| formula | system | theory | remark | result |
|---|---|---|---|---|
| H-covered Si(111) with one adatom bound to each topmost Si | etch step (*Si)SiBr3 + H2O(g) → *SiH + SiBr3(OH)(g) (H2O breaking the last Si-Si back bond), 1.15 nm² cell | r²SCAN+rVV10 | - | transition-state shift in the cell's outward dipole moment, referenced to the surface before the step 0.32 e Å; Hirshfeld atomic charge q(O) of the reacting atom at the TS -0.14 e; Hirshfeld atomic charge q(H) of the reacting atom at the TS 0.09 e; change in supercell dipole along the outward surface normal, from the pre-reaction surface to the post-reaction surface free of gaseous products 0.18 e Å |
| H-covered Ge(110) with one adatom bound to each topmost Ge | etch step (*Ge)(*GeH)2GeH + H2O(g) → (*GeH)2GeH(OH) + *GeH (H2O breaking the Ge-Ge back bond), 1.36 nm² cell | r²SCAN+rVV10 | - | Δμ⊥ per cell (initial surface → adsorbed products, outward positive) -0.06 e Å |
| hydroxylated α-cristobalite SiO₂(101) (4.9 OH/nm², single silanols) | etch step (*O)3Zr(OH) + HF(g) → (*O)3ZrF + H2O(g) (HF replacing OH; Zr in place of the reacting Si atom), 1.63 nm² cell | r²SCAN+rVV10 | the saddle covers only a later part of the step | transition-state shift in the cell's outward dipole moment, referenced to the surface before the step -0.09 e Å |
| hydrogen-passivated Si₀.₅Ge₀.₅(100)-2×1 surface with a single H bonded to every dimer atom | etch step (*Ge)2SiH2 → the surface without it + SiH2(g) (SiH2 leaving; once the site has reacted with 1 H2), at the Si that starts bonded to H at 1.49, H at 1.49, Ge at 2.38 and Ge at 2.38 Å, whose 2.38 Å bond breaks, 1.22 nm² cell | r²SCAN+rVV10 | one random arrangement of the alloy | change in supercell dipole along the outward surface normal, from the pre-reaction surface to the post-reaction surface free of gaseous products -0.05 e Å |
| amorphous Si₃N₄ with NH₂ and NH surface densities of 4.3 and 4.3 nm⁻² | etch step (*N)3Si(NH2) + HF(g) → (*N)2SiF(NH2) + *NH (HF breaking the Si-N back bond), at the Si that starts bonded to N at 1.72, N at 1.75, N at 1.77 and N at 1.77 Å, whose 1.77 Å bond breaks, 1.16 nm² cell | r²SCAN+rVV10 | one patch of a glass that a learned potential made; one site of one small amorphous model; the saddle covers only a later part of the step; the surface is metastable, as it has a lower form | transition-state shift in the cell's outward dipole moment, referenced to the surface before the step -0.47 e Å; Hirshfeld atomic charge q(N) of the reacting atom at the TS -0.25 e; Hirshfeld atomic charge q(Si) of the reacting atom at the TS 0.48 e; Hirshfeld atomic charge q(F) of the reacting atom at the TS -0.28 e; Hirshfeld atomic charge q(H) of the reacting atom at the TS 0.08 e |